- excess nitrogen atom in a-Ru₅₀Ta₅₀, averaged over cells, tunneling neglected: RPBE + harmonic transition-state theory on rescaled r2SCAN geometries and vibrations (remark: not checked against measurements; for H in metallic glasses such barriers are mostly above the measured ones; a learned potential made the glass; may be off by several orders of magnitude) log10 of the diffusion coefficient in m²/s at 25 °C -34.3, log10 of the diffusion coefficient in m²/s at 100 °C -28.7, log10 of the diffusion coefficient in m²/s at 400 °C -18.8
- W in Im-3m, interstitial N diffusion: r2SCAN + harmonic transition-state theory (remark: this method missed its lab check on diffusivities) log10 of the diffusion coefficient in m²/s at 100 °C -18.3, log10 of the diffusion coefficient in m²/s at 400 °C -13.2, log10 of the diffusion coefficient in m²/s at 800 °C -10.9, activation energy for diffusion from the Arrhenius slope at 400 °C 0.85 eV, log10 D0 (D0 in m²/s, T = 400 °C) -6.9